Compound, Space group, System, Method, Remark, Result
RbCsIn2Se4, P-6m2, at the lattice parameters of RbCsSc2Se4, DFT (PBEsol), -, lowest zone-centre optic mode frequency (negative when imaginary) 33.80 1/cm; average ε∞ 6.998; isotropically averaged refractive index n(λ → ∞) 2.645
GeBi2Te4, R-3m, uniaxial strain ε = -1.5% along [0001], r²SCAN+rVV10, -, lowest zone-centre optic mode frequency (negative when imaginary) 26.78 1/cm
CuZn2Al, Pmm2, -, DFT (PBEsol), -, lowest zone-centre optic mode frequency (negative when imaginary) 102.5 1/cm; total EPC strength λ 0.284; electron mean free path λ (300 K) 17.41 nm
SrHSI, P6_3mc, -, DFT-LDA, doubtful: it relaxed to a cell whose proportions differ from the given one's by over 8%, lowest zone-centre optic mode frequency (negative when imaginary) 41.66 1/cm
YLuO3, Pnma, -, DFT (PBEsol), -, lowest zone-centre optic mode frequency (negative when imaginary) -53.68 1/cm; average ε∞ 4.528; isotropically averaged refractive index n(λ → ∞) 2.128
CdGa2GeAs4, I-42m, -, r2SCAN meta-GGA, -, lowest zone-centre optic mode frequency (negative when imaginary) 62.20 1/cm
HP1-SiS2, P21/c, +2.4% uniaxial strain along [010], HSE06+D3, -, lowest zone-centre optic mode frequency (negative when imaginary) 76.89 1/cm
In4AlPAs4, I-4m2, -, DFT (PBEsol), -, lowest zone-centre optic mode frequency (negative when imaginary) 44.16 1/cm; orientation-averaged phonon thermal conductivity at 300 K 15.84 W m-1 K-1; phonon thermal conductivity κph in the plane normal to c at 300 K 18.21 W m-1 K-1; average κL at 300 K (isotopically pure) 15.87 W m-1 K-1
Cs3Li3As2, R-3m, -, DFT-LDA, -, lowest zone-centre optic mode frequency (negative when imaginary) 37.16 1/cm; average ε∞ 6.476; isotropically averaged refractive index n(λ → ∞) 2.545
VSe2, R-3m, at the lattice parameters of TaSe2, r²SCAN+D3(BJ), -, lowest zone-centre optic mode frequency (negative when imaginary) 108.3 1/cm
CaMgPb, P4/nmm, at 2 GPa, r2SCAN meta-GGA, -, lowest zone-centre optic mode frequency (negative when imaginary) 59.46 1/cm
CdGePSb, I2_12_12_1, at the lattice parameters of CdGePAs, PET-OMat-S+D3(BJ) (machine-learned potential), -, lowest zone-centre optic mode frequency (negative when imaginary) -29.01 1/cm